DFT results

According to r2SCAN on HSE06 geometries, Hf in an interstitial position (Hf_i) in diamond cubic elemental silicon (charge +1, spin 3/2, about Td symmetry, nucleus: Hf with 10 Si at 2.51 to 2.80 Å, part of the defect and with the most spin) has a ∫(ρ↑ − ρ↓) dV over the atom's Voronoi cell of 0.729 electrons.
According to r2SCAN on HSE06 geometries, the F–F complex (F_i–F_C) in 4H-carborundum (space group #186) (4H polytype, charge +1, spin 1/2, on the quasi-cubic site of C, about C1 symmetry, nucleus: Si with 4 C at 1.89 to 1.91 Å, 3.26 Å from the atom with the most spin) (remark: probably depends on the cell's size) has a ∫(ρ↑ − ρ↓) dV over the atom's Voronoi cell of 0.018 electrons.
According to PBEsol on HSE06 geometries, Ir at the Si position (IrSi) in α-quartz silicon(IV) oxide (charge -3, spin 1, about C1 symmetry, nucleus: Ir with 4 O at 1.91 to 2.18 Å and 1 Si at 2.23 Å, part of the defect and with the most spin) (remark: the ground state is unsure) has a ∫(ρ↑ − ρ↓) dV over the atom's Voronoi cell of 1.347 electrons.
According to PBEsol on HSE06 geometries, Mn at the Hf position (MnHf) in monoclinic hafnium(IV) oxide (space group #14) (charge +1, spin 2, about C1 symmetry, nucleus: Hf with 7 O at 2.04 to 2.22 Å, 3.1 Å from the atom with the most spin) (remark: the ground state is unsure) has a ∫(ρ↑ − ρ↓) dV over the atom's Voronoi cell of 0.005 electrons.
At the PBEsol on HSE06 geometries level, Cl at the N position (ClN) in 2H-aluminium nitride (charge -1, spin 1/2, about Cs symmetry, nucleus: Cl with 4 Al at 2.10 to 2.36 Å, part of the defect, 2.31 Å from the atom with the most spin) shows a ∫(ρ↑ − ρ↓) dV over the atom's Voronoi cell of 0.072 electrons.
At the HSE06 level, a Si self-interstitial (Si_i) in β-trisilicon tetranitride (charge -1, spin 1/2, about Cs symmetry, nucleus: Si with 4 N at 1.72 to 1.80 Å, 2.84 Å from the atom with the most spin, mean of 2 alike) shows a ∫(ρ↑ − ρ↓) dV over the atom's Voronoi cell of 0.018 electrons, an integrated s spin density inside the atomic PAW sphere of 0.001 electrons and an atomic d spin population ρd (PAW sphere) of 0.003 electrons.
At the DD-PBE0 on HSE06 geometries level, a Si vacancy (VSi) in zinc-blende Si0.5Ge0.5 (an ordered alloy, charge +1, spin 1/2, about C3v symmetry, nucleus: Ge with 4 Si at 2.40 to 2.41 Å, 4.0 Å from the atom with the most spin, mean of 3 alike) (remark: sensitive to the k-mesh) shows a ∫(ρ↑ − ρ↓) dV over the atom's Voronoi cell of 0.034 electrons.